When the CClBrI⁻ + H dissociation channel of gas-phase CHClBrI⁻ (a loose complex of fragments) is calculated with ωB97M-V//ωB97X-D3(BJ) (remark: not checked against measurements), the dissociation energy at 0 K is 3.20 eV. When the gas-phase dissociation Bi(OH)3⁻ → Bi(OH)2 + OH⁻ is calculated with ωB97M-V//ωB97X-D3(BJ) (remark: not checked against measurements), the dissociation energy at 0 K is 2.26 eV. When the gas-phase dissociation Zr(OtBu)3⁺ → Zr(OtBu)2 + OtBu⁺ (rearranged) is calculated with ωB97M-V//ωB97X-D3(BJ) (remark: not checked against measurements; spin-contaminated), the dissociation energy at 0 K is 5.51 eV. We ran ωB97M-V//ωB97X-D3(BJ) on the gas-phase dissociation SiF3(OAc)⁺ → SiF3 + OAc⁺ (rearranged) (remark: not checked against measurements) and found that its dissociation energy at 0 K is 2.40 eV.